DFT results

Task: estimate the r²SCAN result for CsHgSb (Pbca).
Answer: theoretical band gap 0.5 eV

Q: What does r²SCAN give for Ge2Se3 (R-3m)?
A: The width of the hyperbolic range of photon energy is 0.00 eV, the chroma C* is 3, the lightness L* is 71, the redness a* is -1, the yellowness b* is 3 and the least plasma energy over polarisations is 3.55 eV.

Task: estimate the linear response in PBEsol result for PdBi3 (Pnma).
Answer: electron-phonon coupling λ 0.93

Q: What does Boltzmann equation in PET-MAD, on a structure that the potential relaxed and DFT didn't give for Al2O3 (Cmc21) (temperature: 300, grain: 20)?
A: The mean lattice thermal conductivity in grains of 20 nm at 300 K by the Boltzmann equation in a learned potential is 9.17 W/(m K).